First-principles data

Task: estimate the r²SCAN+D3(BJ) result for a (110)-oriented surface of cubic MgYAuCu intermetallic [F-43m] (film 7.1 angstroms in thickness) (remark: doubtful).
Answer: density of electronic states g(E) within roughly 0.2 eV on either side of the Fermi level 0.487 states/eV per atom

Task: estimate the BLYP result for a (100)-oriented surface of orthorhombic TaIr intermetallic [Pmma] (film 20.6 angstroms in thickness).
Answer: density of electronic states g(E) within roughly 0.2 eV on either side of the Fermi level 0.673 states/eV per atom